Simulation summary

crystal; system; theory; remark; change in adsorption energy from the clean surface (positive if weaker) [eV]
SiH2Cl adsorbed on Ni/Si-terminated NiSi(111) precovered with 1.9 acac per nm²; 1.54 nm² cell, acac: acetylacetonate; rev-vdW-DF2; "this method missed its lab check on clean surfaces; the clean surface's cell may differ in width"; 0.21
O2(ads) on Ir(111) with an initial acetylacetonate coverage of 3.1 per nm²; 1.61 nm² cell, acac: acetylacetonate; r2SCAN+rVV10//rev-vdW-DF2; "the same calculation in rev-vdW-DF2 missed its lab check on clean surfaces; the layer rearranges into a lower form than its reference; an adsorbed state may be short-lived; the layer has a lower arrangement that the search missed; the search may have missed a lower arrangement of the layer; the clean surface's cell may differ in width"; 0.08
NH2NH adsorbed on Ru(0001) precovered with 0.6 cymene per nm²; 1.59 nm² cell, cymene: p-cymene; r2SCAN+rVV10//rev-vdW-DF2; "the same calculation in rev-vdW-DF2 missed its lab check on clean surfaces; the clean surface's cell may differ in width"; 0.18
MoO2F2 on the (110) surface of molybdenum precovered with 10.7 hydrogen atoms per nm²; 1.12 nm² cell; RPBE//rev-vdW-DF2; "the same calculation in rev-vdW-DF2 missed its lab check on clean surfaces; it may split as it lands"; 0.59
Ni(iPr-dad)2 adsorbed on Al/Ni-terminated NiAl(110) precovered with 12.2 Al per nm²; 1.64 nm² cell, iPr-dad: 1,4-diisopropyl-1,4-diazabutadiene; optB88-vdW//rev-vdW-DF2; "the same calculation in rev-vdW-DF2 missed its lab check on clean surfaces; it binds differently on the clean surface"; 0.01
Rh(CH3C(O)CHC(CH2)O)(C2H4)2 adsorbed on Rh(111) precovered with 23.5 B per nm²; 1.57 nm² cell; r2SCAN+rVV10//rev-vdW-DF2; "the same calculation in rev-vdW-DF2 missed its lab check on clean surfaces; the surface itself rearranges; the layer rearranges into a lower form than its reference; the search may have missed a lower arrangement of the layer; the slab's lower magnetic state isn't used; it binds differently on the clean surface"; -0.83
Ti(N(CH3)2)4 adsorbed on Si-terminated C54-TiSi2(111) precovered with 8.8 Si per nm²; 1.82 nm² cell; r2SCAN+rVV10//rev-vdW-DF2; "the same calculation in rev-vdW-DF2 missed its lab check on clean surfaces; the search may have missed a lower arrangement of the layer; it binds differently on the clean surface"; 0.14